[r2SCAN with HSE06 band edges] Mg2(SeO3)F2 (Pnma, no. 62), hydrogen at an interstitial site: zero phonon line (electron capture at charge +1) = 3.65 eV, relaxation energy (electron capture at charge +1) = 2.15 eV, mean phonon energy (electron capture at charge +1) = 63 meV, lower bound on the Huang Rhys factor (electron capture at charge +1) = 34.0, classical barrier to nonradiative capture (electron capture at charge +1) = 0.26 eV, emission peak if radiative (electron capture at charge +1) = 1.49 eV
[r2SCAN+rVV10 with HSE06 band edges] NiAs-type MgTe, cobalt on the magnesium site, at the chemical potential limit most favorable to the defect: formation energy with Fermi level at valence band top (charge +1) = 0.91 eV, formation energy with Fermi level at valence band top (charge 0) = 0.92 eV, formation energy with Fermi level at valence band top (charge -1) = 2.01 eV
[r2SCAN] Mn3CrS6 (R-3), (10-10) surface, ending in Mn3CrS6 over Mn3CrS6: work function = 5.31 eV
[r2SCAN+rVV10] Rb3Sb2Br9 (P-3m1, no. 164), (10-10) slab, 2 Br termination above RbSbBr, 2 Br and RbSbBr, from the bulk band edges: electron affinity = 3.53 eV
[r2SCAN+rVV10] cesium mercury bromide Cs3HgBr5 (Pnma, no. 62), (010) slab, Cs termination above Br: surface energy = 0.26 J/m²
[r2SCAN] ErMnNi4 intermetallic (F-43m, no. 216), dilute solid solution of tin (remark: it replaces Mn): heat of solution at saturation = 0.37 eV, change of volume = 4.1 Å³ per solute atom
[r2SCAN+rVV10] PdNF (P-1, no. 2), (101) slab, F termination above Pd: work function = 5.19 eV
[r2SCAN] Ta9NbO25 (I-4), (100) surface, ending in half a plane of O over TaO, from the bulk band edges: ionization energy = 7.74 eV